{"compound": "RuBC", "space_group": "#187", "system": "lattice fixed to that of CoBC", "method": "DFT-PBE", "density of states within about 0.2 eV of the Fermi level [states/eV per atom]": 0.799}
{"compound": "In3P2As", "space_group": "#156", "system": "under biaxial strain of +1.5% in the (0001) plane", "method": "GFN1-xTB (tight binding)", "remark": "without LO-TO splitting", "highest zone-center phonon frequency [cm-1]": 333}
{"compound": "Mn2STe", "space_group": "R3m", "method": "DFT-PBE", "net magnetic moment [μB/atom]": 2.42}
{"compound": "Al3InN4", "space_group": "Cm", "method": "HSE06@PBE", "theoretical band gap [eV]": 3.50}